Computed values

## clean (111) surface of iridium, surface Ir atom (bonded to 9 Ir, and to C and Cr of the adsorbate; 0.2 Å above the adsorbate-free surface's top heavy atom) beside reacted Cr(CO)6 (split into C4CrO4 (on Ir) and 2 × CO (on Ir)), surface coverage 0.98 nm⁻²
RPBE ΔSCF on r2SCAN+rVV10 geometries results
remark: its lab check passed, but had no case like this; other products may be lower
core-level Ir 4f7/2 binding energy (from the Fermi level, calibrated to one measured line): 60.66 eV
core-level Ir 4f7/2 binding-energy shift (relative to the substrate's own line): -0.15 eV